According to PET-OMAD-S (machine-learned potential), CuGaCd intermetallic in Pmmm, No. 47 has a lowest optical-branch frequency at the BZ center (negative for an imaginary mode) of 52.04 1/cm.
According to PBEsol, alpha-lithium metagallate (-1% uniaxial strain parallel to [0001]) has a lowest optical-branch frequency at the BZ center (negative for an imaginary mode) of 223.8 1/cm.